First-principles data

r2SCAN predicts that Sr3MgIrO6 (space group R-3c) has a calculated band gap of 0.08 eV. r2SCAN gives Zr4Nb3VC4N4 (space group P4mm) a maximum local magnetic moment of 1.26 μ_B, a magnetisation μ0M of 0.00 T, a modulus of the electron spin polarization P(EF) of 0.00 % and a lowest energy among non-FM spin configurations, referenced to FM of -98 meV per magnetic atom.